r2SCAN on r2SCAN+rVV10 geometries predicts that a Cl atom (bonded to Hf; one of 4 alike) of intact adsorbed HfCl4 on fluorinated anatase TiO2(101), with 5.2 terminal F and 5.2 bridging F per nm² (coverage 0.86 per nm²) has a Bader effective charge of chlorine in the ground state of -0.59 e, a Bader charge on core-ionised Cl, counting the hole's positive charge of 0.12 e, an adsorbate Bader electron gain in the core-hole state (overstates charge transfer) of 0.06 and a highest minus lowest initial-state Cl 2p3/2 core-level shift (CLS) among like atoms of 0.20 eV.

r2SCAN on r2SCAN+rVV10 geometries gives a Cl atom (bonded to Al, and to Al of the surface; Cl-Al 2.28 Å, Cl-surface Al 2.29 Å) of intact adsorbed AlCl3 on Al2O3 (amorphous, bare surface) (coverage 0.90 × 10¹⁴ cm⁻²) (remark: one small patch, and a learned potential made the glass; partly dissociated, with a bond stretched by over 18%; a bond of the surface opens) a Bader effective charge of chlorine in the ground state of -0.82 e, a Bader charge on core-ionised Cl, counting the hole's positive charge of -0.02 e and an adsorbate Bader electron gain in the core-hole state (overstates charge transfer) of 0.15.

r2SCAN on r2SCAN+rVV10 geometries gives a Cl atom (bonded to Si of the surface) of the adsorbed product of the step SiCl3* → SiCl2* + Cl* (earlier: Si2Cl6 dissociates at its bond to SiCl3; SiCl3 = trichlorosilyl) on bare β-Si3N4(0001) (coverage 0.67 per nm²) (remark: the surface is metastable, as it has a lower form; the product may have lower forms) a Bader effective charge of chlorine in the ground state of -0.77 e, a Bader charge on core-ionised Cl, counting the hole's positive charge of 0.00 e and an adsorbate Bader electron gain in the core-hole state (overstates charge transfer) of 0.16.